Simulation summary

Sb₂Se₃ [R-3c, #167], (0001) face, top layer Sb, then 3 Se
functional: r2SCAN+rVV10
surface relaxation Δz of the outer Sb atoms (relative to the slab center, outward positive): -0.59 Å